Computed values

crystal & case & theory & remark & a_iso(²³Na) [MHz] & b(²³Na) [A∥ = a + 2b] [MHz] \\
\hline
wurtzite GaN & Na_Ga, charge 0, spin 1, about Cs symmetry, nucleus: Na with 4 N at 2.18 to 2.25 Å, part of the defect, 2.25 Å from the atom with the most spin & DD-PBE0 on HSE06 geometries & the isotropic part lacks core polarization & -15.8 & -5.42 \\